cubic GaScHf<sub>6</sub>N [F-43m]; PET-OMat-S (machine-learned potential) (remark: without LO-TO splitting); top zone-centre optical mode: 495 cm^-1
Ti5Mo3 [P4/mmm], -1.5% uniaxial strain along [001]; r2SCAN; mean ε<sub>trans</sub>: 0.530 %